First-principles data

Within DFT (PBEsol), orthorhombic CrRhNi₂ (space group F222) ((001) plane strained biaxially by +1.2%) (remark: doubtful: it relaxed to a cell whose proportions differ from the given one's by over 8%) is found to have a density of states within about 0.4 eV of the Fermi energy of 1.263 states/eV per atom, a highest spin magnetic moment among all atomic sites of 1.424 μ_B and an avg. in-plane stress (+ = tension) of 3.940 GPa.